formula, space group, system, method, remark, computed band gap [eV]
TaNb2VO8(010) surface, "Imm2, orthorhombic", d_slab = 3.4 Å, DFT-HSE06, not the ground state, 1.4